Relaxed structures from a DFT study of N on O's site near the interface of SiO2 on the polar faces of Al0.25Ga0.75N

They can include metastable forms and reference structures, such as a clean host or a free molecule. Learned potentials proposed many of the starting structures, and made any amorphous part.

A periodic cell (Al20Ga59H6N76O72Si33, charge +1), relaxed in HSE06:
266
Lattice="11.4786 0 0 -0.4415 11.4701 0 0.8757 -0.6175 24.9292" pbc="T T T"
N 8.504 7.174 0.507
N 2.309 8.835 0.468
N 4.636 11.061 0.609
N 9.412 4.152 0.71
N 3.302 5.712 0.739
N 0.17 6.441 0.731
N 5.432 7.93 0.709
N 6.247 4.888 0.766
N 1.893 0.41 0.889
N 7.235 1.9 0.894
N 1.041 3.389 0.875
N 10.765 9.563 0.867
N 7.795 10.318 0.868
N 10.38 1.129 0.954
N 4.142 2.69 0.972
Ga 10.303 7.712 1.246
Ga 4.103 9.298 1.227
Ga 3.756 0.844 1.326
Ga 8.037 5.404 1.261
Ga 1.93 7.031 1.279
Ga 7.229 8.51 1.319
Al 1.063 10.062 1.297
Ga 6.804 0.08 1.367
Ga 9.023 2.389 1.426
Ga 2.796 3.97 1.439
Ga 11.162 4.695 1.357
Al 5.027 6.171 1.388
Al 0.601 1.649 1.474
Ga 5.918 3.166 1.515
Al 9.496 10.853 1.457
N 10.284 7.727 3.23
N 4.114 9.231 3.233
N 1.108 9.986 3.221
N 6.787 0.09 3.325
N 3.736 0.856 3.304
N 0.633 1.644 3.342
N 11.177 4.694 3.308
N 8.045 5.452 3.257
N 5.013 6.223 3.29
N 1.98 7.018 3.269
N 7.168 8.49 3.274
N 9.453 10.799 3.334
N 8.986 2.407 3.376
N 5.92 3.206 3.43
N 2.816 4 3.376
Ga 1.96 0.33 3.885
Ga 10.333 1.125 3.944
Ga 4.13 2.658 3.95
Ga 9.399 4.213 3.935
Al 6.326 4.981 3.92
Al 3.268 5.755 3.913
Ga 0.174 6.488 3.879
Ga 8.522 7.227 3.894
Al 5.429 7.994 3.869
Al 2.393 8.763 3.889
Ga 10.789 9.506 3.876
Ga 7.672 10.277 3.93
Ga 4.583 11.021 3.924
Ga 7.221 1.875 3.979
Ga 1.04 3.438 3.952
N 1.947 0.349 5.838
N 6.328 4.983 5.818
N 3.235 5.765 5.819
N 8.53 7.258 5.85
N 5.419 8.037 5.785
N 2.41 8.749 5.818
N 10.777 9.527 5.836
N 10.328 1.119 5.895
N 7.206 1.848 5.926
N 4.123 2.657 5.893
N 1.004 3.445 5.889
N 9.448 4.218 5.895
N 0.194 6.462 5.859
N 7.64 10.32 5.903
N 4.609 11.014 5.894
Ga 2.79 3.968 6.449
Al 11.199 4.705 6.446
Al 1.935 6.996 6.425
Al 6.771 0.094 6.486
Ga 3.713 0.847 6.475
Ga 0.629 1.628 6.474
Ga 8.992 2.403 6.465
Ga 5.902 3.199 6.476
Ga 8.079 5.48 6.498
Ga 5.012 6.258 6.491
Ga 10.309 7.75 6.455
Ga 7.178 8.512 6.49
Al 4.144 9.263 6.454
Ga 1.067 10.038 6.456
Ga 9.443 10.793 6.478
N 11.206 4.673 8.334
N 1.937 6.981 8.334
N 6.766 0.122 8.39
N 3.69 0.894 8.43
N 0.651 1.58 8.445
N 8.993 2.392 8.424
N 5.876 3.239 8.437
N 2.817 3.928 8.389
N 10.278 7.78 8.405
N 4.175 9.245 8.375
N 1.073 10.107 8.417
N 8.031 5.466 8.451
N 5.059 6.255 8.488
N 7.132 8.492 8.458
N 9.454 10.805 8.464
Al 4.125 2.686 8.925
Ga 0.128 6.474 8.925
Ga 2.377 8.783 8.943
Al 1.982 0.369 9.046
Ga 10.336 1.139 8.96
Ga 7.195 1.921 9.005
Ga 1.054 3.394 9.037
Ga 9.425 4.216 8.961
Ga 3.276 5.696 9.022
Ga 7.645 10.287 8.994
Ga 4.568 11.047 9.03
Al 6.317 4.967 9.114
Ga 8.514 7.257 9.089
Al 5.413 8.013 9.137
Ga 10.811 9.53 9.083
N 4.099 2.74 10.762
N 0.162 6.469 10.849
N 9.435 4.167 10.864
N 2.323 8.722 10.879
N 7.65 10.269 10.91
N 2.054 0.402 10.956
N 7.251 1.938 10.978
N 1.002 3.269 10.981
N 3.191 5.728 11.01
N 8.524 7.261 11.038
N 4.564 11.025 11.034
N 10.314 1.012 11.129
N 6.309 4.944 11.076
N 5.313 8.072 11.126
N 10.848 9.529 11.062
Al 1.872 6.976 11.164
Al 8.949 2.506 11.445
Ga 6.805 0.121 11.538
Ga 3.834 1.009 11.485
Ga 11.22 4.648 11.487
Ga 9.392 10.642 11.534
Ga 5.802 3.11 11.566
Ga 2.755 3.897 11.63
Ga 8.139 5.445 11.622
Al 0.649 1.499 11.652
Ga 10.351 7.702 11.723
Ga 7.164 8.522 11.659
Al 3.919 9.339 11.651
Ga 1.147 10.132 11.698
Ga 4.955 6.219 11.783
N 10.242 1.828 12.525
O 5.069 1.949 13.004
O 0.608 0.256 13.085
O 2.703 9.738 13.126
H 2.802 3.745 13.153
O 11.375 5.13 13.216
O 7.175 0.119 13.293
O 8.667 5.123 13.32
H 10.486 7.812 13.253
O 7.407 8.947 13.425
O 5.01 6.025 13.605
O 9.184 10.868 13.681
Si 10.689 0.68 13.798
Si 7.519 10.417 14.035
Si 10.062 5.135 14.124
Si 5.206 2.234 14.617
O 3.318 7.68 14.624
O 6.4 3.358 14.721
Si 3.04 9.257 14.688
Si 4.178 6.338 14.949
O 4.436 10.022 14.899
O 10.108 3.77 14.994
O 3.744 2.695 15.121
O 10.82 1.33 15.242
O 3.031 5.212 15.212
O 10.106 6.39 15.162
O 5.604 0.985 15.542
O 1.169 3.228 15.541
O 6.94 10.484 15.545
Si 11.106 2.847 15.835
Si 2.699 3.736 15.776
O 1.928 9.513 15.829
O 7.769 5.509 15.87
Si 5.387 10.895 15.866
Si 7.121 4.005 16.033
O 5.091 6.532 16.312
Si 8.965 6.578 16.273
O 8.689 8.183 16.472
O 10.955 9.589 16.628
O 8.134 2.926 16.677
O 5.919 4.197 17.099
Si 1.001 9.348 17.169
Si 9.508 9.307 17.329
O 4.902 10.536 17.349
O 10.636 2.915 17.386
O 2.902 3.756 17.353
Si 5.607 5.692 17.64
O 8.63 10.647 17.59
O 9.491 6.109 17.723
O 1.11 7.899 17.926
Si 9.106 2.868 17.981
O 1.446 10.507 18.225
O 6.949 6.161 18.475
Si 3.12 4.559 18.719
O 4.389 5.571 18.677
O 8.938 1.499 18.789
O 9.904 8.838 18.827
Si 8.499 -0.039 18.915
Si 8.467 5.678 18.903
Si 4.953 10.968 18.911
O 8.662 4.065 18.989
O 1.834 5.499 18.982
O 6.928 -0.114 19.137
O 4.509 0.841 19.123
Si 1.406 7.026 19.291
Si 1.7 -0.423 19.758
O 3.403 3.373 19.76
O 4.479 9.685 19.796
O 2.116 1.124 19.969
O 2.642 7.758 20.025
Si 3.598 1.806 20.074
Si 9.969 9.773 20.163
O 8.678 10.72 20.227
O 11.208 10.796 20.171
O 8.944 6.383 20.267
O 11.598 6.857 20.283
Si 3.294 9.061 20.723
O 2.163 10.21 20.793
Si 10.193 7.063 21.052
O 10.018 8.654 21.301
O 4.35 1.875 21.496
O 5.804 -0.255 22.108
O 3.654 8.638 22.253
Si 5.254 1.158 22.604
O 10.095 6.434 22.57
O 5.368 4.201 23.245
O 6.162 8.636 23.189
O 11.49 4.279 23.315
O 1.569 7.31 23.277
O 6.442 1.943 23.383
O 10.219 1.916 23.408
O 8.792 4.098 23.415
O 2.772 4.703 23.365
O 7.41 6.255 23.419
O 1.561 0.872 23.536
Ga 6.039 10.375 23.541
O 8.224 -0.568 23.6
O 4.691 6.614 23.571
O 8.754 8.324 23.591
Si 2.717 8.373 23.569
O 10.354 10.341 23.647
O 4.14 0.658 23.749
Ga 7.028 3.714 23.739
Ga 1.21 5.567 23.702
Si 8.966 6.738 23.693
O 2.038 9.862 23.691
Si 10.222 3.458 23.821
Ga 11.293 0.586 23.898
Si 4.221 5.078 23.866
Si 6.164 7.234 23.861
Si 8.883 9.849 24.026
Si 2.735 -0.058 24.058
H 8.078 1.251 24.799
H 1.942 2.75 24.78
H 11.584 9.048 24.777
H 5.112 2.108 24.888

A periodic cell (Al20Ga59H6N76O72Si33, net moment 1 μB), relaxed in HSE06:
266
Lattice="11.4786 0 0 -0.4415 11.4701 0 0.8757 -0.6175 24.9292" pbc="T T T"
N 8.494 7.176 0.497
N 2.301 8.834 0.457
N 4.623 11.059 0.6
N 9.402 4.154 0.695
N 3.295 5.712 0.73
N 0.161 6.442 0.717
N 5.422 7.928 0.699
N 6.239 4.889 0.754
N 1.881 0.41 0.878
N 10.371 1.131 0.941
N 7.223 1.901 0.88
N 1.033 3.389 0.861
N 10.756 9.56 0.854
N 7.783 10.318 0.858
N 4.133 2.69 0.963
Ga 10.294 7.709 1.24
Ga 4.093 9.296 1.225
Ga 3.745 0.843 1.322
Ga 11.154 4.695 1.348
Ga 8.028 5.404 1.256
Ga 1.921 7.029 1.275
Ga 7.219 8.508 1.314
Al 1.053 10.06 1.288
Ga 6.792 0.081 1.36
Ga 9.011 2.39 1.415
Ga 2.787 3.969 1.434
Al 5.019 6.169 1.383
Al 9.487 10.852 1.443
Al 0.592 1.651 1.466
Ga 5.907 3.167 1.509
N 8.033 5.448 3.245
N 10.273 7.719 3.218
N 4.105 9.225 3.225
N 1.101 9.981 3.206
N 6.772 0.086 3.309
N 3.725 0.853 3.293
N 0.626 1.642 3.328
N 11.168 4.689 3.292
N 5.005 6.217 3.283
N 1.971 7.012 3.261
N 7.158 8.482 3.261
N 9.443 10.793 3.315
N 8.972 2.404 3.356
N 5.907 3.204 3.419
N 2.806 3.997 3.367
Ga 1.949 0.326 3.879
Ga 10.322 1.122 3.93
Ga 4.12 2.654 3.949
Ga 1.028 3.436 3.949
Ga 9.389 4.209 3.927
Al 6.318 4.975 3.923
Al 3.26 5.748 3.912
Ga 0.163 6.48 3.878
Ga 8.511 7.22 3.896
Al 5.421 7.987 3.868
Al 2.382 8.757 3.886
Ga 10.781 9.499 3.864
Ga 7.659 10.272 3.917
Ga 4.571 11.018 3.921
Ga 7.208 1.871 3.971
N 1.934 0.339 5.825
N 6.322 4.973 5.817
N 3.23 5.755 5.814
N 8.52 7.245 5.848
N 5.412 8.025 5.778
N 2.4 8.738 5.812
N 10.772 9.512 5.811
N 10.316 1.111 5.864
N 7.188 1.838 5.905
N 4.109 2.648 5.887
N 0.992 3.443 5.879
N 9.438 4.214 5.873
N 0.183 6.451 5.851
N 7.621 10.307 5.873
N 4.593 11.007 5.885
Al 1.925 6.981 6.421
Al 4.139 9.252 6.447
Ga 9.428 10.781 6.446
Al 6.761 0.084 6.478
Ga 3.695 0.84 6.478
Ga 0.612 1.621 6.47
Ga 8.979 2.396 6.454
Ga 5.892 3.187 6.484
Ga 2.777 3.958 6.454
Al 11.18 4.696 6.452
Ga 8.076 5.463 6.515
Ga 5.009 6.247 6.5
Ga 10.3 7.743 6.456
Ga 7.171 8.506 6.493
Ga 1.052 10.031 6.453
N 11.179 4.666 8.336
N 1.927 6.96 8.324
N 6.754 0.101 8.372
N 3.665 0.883 8.433
N 0.642 1.576 8.413
N 8.973 2.383 8.373
N 5.859 3.228 8.436
N 2.806 3.918 8.389
N 10.272 7.77 8.401
N 4.174 9.228 8.36
N 1.061 10.092 8.419
N 9.434 10.767 8.382
N 8.031 5.441 8.466
N 5.058 6.244 8.494
N 7.13 8.479 8.457
Al 4.112 2.676 8.937
Ga 0.113 6.463 8.93
Ga 2.378 8.76 8.909
Al 1.947 0.369 9.04
Ga 10.302 1.101 8.973
Ga 7.198 1.905 9.006
Ga 1.029 3.388 9.03
Ga 9.411 4.163 9.012
Ga 3.274 5.682 9.027
Ga 7.653 10.28 8.995
Ga 4.556 11.037 9.017
Al 6.317 4.949 9.133
Ga 8.509 7.237 9.098
Al 5.419 8.006 9.146
Ga 10.769 9.536 9.07
N 4.081 2.722 10.775
N 2.354 8.688 10.845
N 10.286 1.12 10.879
N 7.237 1.905 10.945
N 9.431 4.108 10.925
N 0.15 6.491 10.852
N 7.689 10.289 10.911
N 1.976 0.386 10.995
N 0.988 3.307 10.974
N 3.2 5.722 11.012
N 8.53 7.241 11.037
N 4.521 11.018 11.004
N 6.313 4.927 11.096
N 5.339 8.077 11.135
N 10.816 9.578 11.07
Al 1.871 6.952 11.164
Ga 6.784 0.109 11.506
Ga 3.79 0.992 11.473
Al 8.994 2.377 11.541
Ga 11.199 4.676 11.505
Ga 1.165 10.045 11.542
Ga 9.424 10.834 11.539
Al 0.533 1.543 11.559
Ga 5.819 3.075 11.574
Ga 2.744 3.889 11.645
Ga 8.159 5.409 11.66
Ga 10.323 7.735 11.733
Ga 7.214 8.54 11.673
Al 3.938 9.33 11.655
Ga 4.972 6.216 11.793
O 5.091 1.999 13.033
O 2.713 9.703 13.112
O 11.707 0.973 13.182
H 2.8 3.778 13.168
O 11.408 5.15 13.239
O 6.92 -0.109 13.271
H 10.532 7.839 13.254
N 9.11 2.089 13.351
O 8.723 5.277 13.37
O 7.539 8.902 13.441
O 4.993 6.068 13.621
O 9.085 11.028 13.705
Si 10.306 1.062 14
Si 7.496 10.394 14.023
Si 10.111 5.212 14.174
Si 5.219 2.274 14.643
O 3.295 7.692 14.686
Si 3.023 9.27 14.695
O 6.366 3.435 14.795
O 4.394 10.055 14.943
Si 4.167 6.352 14.973
O 10.18 3.893 15.111
O 3.74 2.693 15.152
O 3.034 5.213 15.235
O 10.147 6.474 15.216
O 10.712 1.401 15.531
O 6.936 10.469 15.548
O 5.641 1.02 15.555
O 1.179 3.246 15.691
Si 2.715 3.742 15.824
O 1.885 9.546 15.813
O 7.782 5.562 15.904
Si 5.397 10.924 15.86
Si 11.101 2.924 15.998
Si 7.135 4.058 16.082
O 5.08 6.551 16.339
Si 8.979 6.629 16.304
O 8.675 8.228 16.517
O 8.156 2.992 16.736
O 10.93 9.645 16.657
O 5.961 4.254 17.186
Si 0.98 9.388 17.163
O 2.999 3.791 17.392
Si 9.485 9.366 17.356
O 4.937 10.585 17.362
O 10.636 3.09 17.55
O 8.608 10.705 17.634
Si 5.612 5.751 17.68
O 9.484 6.152 17.765
O 1.09 7.935 17.92
Si 9.089 2.956 18.067
O 1.45 10.534 18.23
O 6.938 6.27 18.508
O 4.404 5.634 18.736
Si 3.146 4.609 18.752
Si 5.402 -0.451 18.917
O 8.931 1.567 18.851
Si 8.443 5.755 18.939
O 9.889 8.892 18.854
Si 8.495 0.026 18.959
O 1.843 5.54 18.978
O 4.507 0.89 19.122
O 8.59 4.141 19.07
O 6.924 -0.054 19.195
Si 1.397 7.064 19.28
Si 1.704 -0.38 19.754
O 3.402 3.427 19.811
O 4.473 9.731 19.796
O 2.116 1.169 19.958
O 2.625 7.811 20.014
Si 3.596 1.85 20.077
Si 9.973 9.827 20.184
O 11.212 10.85 20.177
O 8.925 6.47 20.298
O 11.594 6.886 20.279
O 8.685 10.777 20.267
Si 3.289 9.105 20.717
O 2.166 10.262 20.801
Si 10.201 7.115 21.062
O 10.055 8.707 21.325
O 4.344 1.888 21.504
O 5.796 -0.251 22.107
O 3.648 8.659 22.244
Si 5.247 1.161 22.604
O 10.107 6.463 22.574
O 5.363 4.206 23.235
O 6.153 8.636 23.18
O 11.482 4.284 23.3
O 1.572 7.309 23.258
O 6.434 1.946 23.383
O 10.214 1.92 23.391
O 8.785 4.101 23.397
O 2.765 4.703 23.356
O 7.405 6.258 23.409
O 1.552 0.871 23.521
Ga 6.025 10.374 23.54
O 8.21 -0.565 23.592
O 4.682 6.615 23.559
O 8.737 8.331 23.58
Si 2.713 8.377 23.559
O 10.34 10.347 23.644
O 4.13 0.657 23.744
Ga 7.022 3.719 23.733
Ga 1.203 5.57 23.692
Si 8.961 6.746 23.686
O 2.023 9.861 23.685
Si 10.214 3.463 23.808
Ga 11.285 0.59 23.89
Si 4.213 5.08 23.858
Si 6.156 7.235 23.853
Si 2.724 -0.059 24.05
Si 8.869 9.853 24.019
H 8.061 1.253 24.786
H 1.937 2.752 24.767
H 11.577 9.042 24.764
H 5.104 2.109 24.88

A periodic cell (Al20Ga59H6N76O72Si33, charge -1), relaxed in HSE06:
266
Lattice="11.4786 0 0 -0.4415 11.4701 0 0.8757 -0.6175 24.9292" pbc="T T T"
N 2.279 8.837 0.441
N 8.471 7.182 0.492
N 4.596 11.057 0.581
N 9.375 4.159 0.672
N 6.216 4.894 0.737
N 3.272 5.716 0.709
N 0.137 6.446 0.691
N 5.401 7.929 0.681
N 1.009 3.394 0.838
N 10.73 9.562 0.831
N 7.755 10.317 0.833
N 1.853 0.411 0.863
N 10.344 1.135 0.919
N 7.194 1.904 0.859
N 4.106 2.696 0.949
Ga 8.003 5.408 1.248
Ga 10.27 7.711 1.227
Ga 4.07 9.295 1.216
Ga 6.765 0.084 1.342
Ga 3.719 0.848 1.308
Ga 11.128 4.699 1.326
Ga 1.896 7.03 1.26
Ga 7.192 8.51 1.306
Al 1.026 10.062 1.274
Al 0.565 1.656 1.448
Ga 8.981 2.394 1.393
Ga 2.762 3.976 1.42
Al 4.994 6.172 1.373
Al 9.459 10.853 1.42
Ga 5.88 3.171 1.495
N 7.999 5.452 3.227
N 1.942 7.015 3.238
N 10.241 7.718 3.194
N 7.121 8.483 3.244
N 4.074 9.228 3.208
N 1.072 9.982 3.181
N 6.736 0.092 3.283
N 3.698 0.859 3.273
N 0.596 1.649 3.304
N 8.937 2.411 3.328
N 2.779 4.005 3.347
N 11.137 4.697 3.263
N 4.973 6.221 3.269
N 9.408 10.793 3.286
N 5.875 3.211 3.4
Ga 10.749 9.499 3.838
Ga 1.921 0.329 3.857
Ga 10.288 1.126 3.899
Ga 4.09 2.661 3.943
Ga 1 3.447 3.926
Ga 9.36 4.215 3.908
Al 6.284 4.979 3.918
Al 3.228 5.755 3.909
Ga 0.135 6.485 3.866
Ga 8.478 7.224 3.881
Al 5.385 7.99 3.865
Al 2.35 8.759 3.873
Ga 7.618 10.275 3.895
Ga 4.538 11.022 3.915
Ga 7.173 1.876 3.953
N 1.904 0.342 5.79
N 10.273 1.113 5.821
N 0.964 3.459 5.843
N 9.406 4.225 5.844
N 6.282 4.975 5.807
N 3.191 5.766 5.807
N 0.154 6.458 5.829
N 8.478 7.249 5.822
N 5.365 8.028 5.771
N 2.363 8.742 5.789
N 10.735 9.505 5.772
N 7.564 10.308 5.837
N 7.147 1.842 5.877
N 4.077 2.658 5.876
N 4.553 11.009 5.874
Ga 0.578 1.635 6.413
Ga 8.938 2.405 6.422
Al 11.15 4.703 6.436
Al 1.889 6.996 6.43
Ga 10.26 7.738 6.438
Ga 1.012 10.034 6.429
Ga 9.379 10.77 6.387
Al 6.722 0.095 6.471
Ga 3.657 0.849 6.471
Ga 5.862 3.188 6.493
Ga 2.742 3.968 6.458
Ga 8.038 5.468 6.503
Ga 4.968 6.248 6.508
Ga 7.128 8.507 6.483
Al 4.09 9.255 6.454
N 0.601 1.6 8.325
N 8.939 2.394 8.324
N 11.153 4.671 8.307
N 1.886 6.991 8.332
N 9.364 10.735 8.295
N 6.712 0.123 8.361
N 3.625 0.898 8.42
N 5.839 3.225 8.444
N 2.777 3.933 8.388
N 7.989 5.443 8.443
N 10.221 7.748 8.37
N 7.075 8.474 8.438
N 4.108 9.235 8.366
N 0.997 10.105 8.375
N 5.012 6.244 8.494
Ga 10.272 1.074 8.849
Al 4.087 2.693 8.941
Ga 0.073 6.46 8.939
Al 1.87 0.392 8.99
Ga 7.204 1.914 9.044
Ga 0.988 3.381 9.027
Ga 9.385 4.17 8.987
Ga 2.3 8.802 8.971
Ga 10.703 9.525 9.012
Ga 7.596 10.28 8.968
Ga 4.519 11.042 9.011
Al 6.284 4.954 9.14
Ga 3.22 5.704 9.05
Ga 8.46 7.231 9.094
Al 5.363 8.011 9.148
N 10.247 1.016 10.693
N 4.079 2.727 10.788
N 1.88 0.458 10.884
N 9.411 4.122 10.879
N 11.58 6.484 10.85
N 2.21 8.785 10.92
N 7.588 10.28 10.88
N 7.3 1.924 10.999
N 0.962 3.306 10.951
N 3.14 5.76 11.035
N 8.467 7.225 11.036
N 10.69 9.539 10.966
N 4.475 11.033 10.997
N 6.284 4.937 11.096
N 5.274 8.083 11.117
Al 1.799 7.007 11.207
Ga 3.664 0.968 11.302
Ga 9.34 10.81 11.433
Ga 6.736 0.136 11.52
Al 9.165 2.354 11.531
Ga 11.171 4.64 11.535
Ga 5.831 3.078 11.595
Ga 2.698 3.887 11.641
Ga 0.906 10.226 11.581
Al 11.796 1.584 11.667
Ga 8.146 5.384 11.671
Ga 10.272 7.733 11.701
Ga 7.15 8.537 11.661
Al 3.864 9.341 11.69
Ga 4.934 6.229 11.791
N 10.344 2.206 12.919
O 0.446 0.182 12.996
O 5.235 2.102 13.087
H 2.784 3.76 13.166
O 11.429 5.189 13.244
H 10.483 7.878 13.219
O 2.939 9.555 13.229
O 6.927 -0.068 13.286
O 8.738 5.167 13.381
O 7.505 8.926 13.419
O 5.024 6.141 13.625
O 9.066 11.058 13.649
Si 10.642 0.86 13.841
Si 7.521 10.421 14
Si 10.138 5.152 14.184
Si 5.351 2.303 14.681
Si 3.157 9.248 14.815
O 6.504 3.454 14.871
Si 4.287 6.326 15.043
O 3.439 7.691 15.018
O 4.462 10.11 15.124
O 3.866 2.678 15.206
O 10.253 3.907 15.218
O 3.144 5.186 15.245
O 10.158 6.468 15.18
O 10.951 1.28 15.386
O 5.793 1.064 15.613
O 1.289 3.202 15.616
O 7.045 10.493 15.553
Si 2.807 3.718 15.819
O 1.919 9.561 15.835
Si 11.215 2.824 15.9
Si 5.532 10.972 15.936
O 7.896 5.494 16.021
Si 7.268 3.987 16.185
Si 9.072 6.606 16.339
O 5.269 6.405 16.373
O 8.722 8.197 16.57
O 10.95 9.656 16.706
O 8.287 2.881 16.777
Si 1.016 9.405 17.174
O 6.117 4.135 17.323
O 3.038 3.785 17.4
Si 9.512 9.345 17.41
O 10.796 2.877 17.487
O 5.165 10.65 17.467
Si 5.757 5.653 17.745
O 8.598 10.654 17.733
O 9.635 6.166 17.795
O 1.127 7.96 17.956
Si 9.275 2.858 18.07
O 1.491 10.556 18.236
O 7.078 6.176 18.583
Si 3.216 4.612 18.748
O 4.509 5.593 18.763
O 9.088 1.517 18.934
O 9.943 8.864 18.902
Si 5.508 -0.404 19.012
O 8.832 4.09 19.048
O 1.935 5.571 18.965
Si 8.61 5.697 18.955
Si 8.564 0.008 19.069
O 4.555 0.903 19.171
Si 1.475 7.081 19.294
O 7.002 0.037 19.386
Si 1.749 -0.366 19.756
O 3.431 3.439 19.825
O 4.558 9.751 19.843
O 2.141 1.187 19.96
O 2.706 7.836 20.017
Si 3.619 1.866 20.094
Si 10.048 9.794 20.23
O 11.268 10.839 20.201
O 9.056 6.405 20.333
O 11.705 6.86 20.331
O 8.75 10.723 20.36
Si 3.351 9.131 20.733
O 2.23 10.29 20.8
Si 10.305 7.084 21.102
O 10.17 8.674 21.364
O 4.334 1.912 21.536
O 5.771 -0.246 22.113
O 3.664 8.682 22.27
Si 5.234 1.166 22.619
O 10.159 6.456 22.625
O 5.349 4.202 23.22
O 1.57 7.308 23.233
O 6.164 8.631 23.159
O 11.484 4.256 23.285
O 2.752 4.71 23.332
O 6.426 1.946 23.393
O 10.186 1.918 23.371
O 8.771 4.101 23.369
O 7.409 6.26 23.396
O 1.532 0.873 23.5
O 4.682 6.612 23.535
O 8.74 8.332 23.547
Ga 6.002 10.363 23.535
O 8.185 -0.565 23.572
Si 2.696 8.384 23.555
O 10.317 10.355 23.627
O 4.11 0.654 23.747
Ga 7.01 3.726 23.725
Ga 1.184 5.57 23.671
Si 8.963 6.752 23.684
O 1.99 9.863 23.67
Si 10.197 3.461 23.788
Si 4.2 5.081 23.839
Si 6.152 7.232 23.837
Ga 11.264 0.596 23.872
Si 2.699 -0.058 24.038
Si 8.846 9.855 23.997
H 1.915 2.759 24.744
H 11.553 9.041 24.741
H 8.025 1.258 24.765
H 5.078 2.119 24.867
